DFT results

Q: What does DFT (PBEsol) give for PdPtBi₂O₈ (P2/m) (on the lattice of NiPtBi2O8)?
A: The average nearest-neighbor distance ⟨d_NN⟩ is 2.006 Å and the ⟨d⟩ from the Pd site to its 6 NNs is 2.015 Å.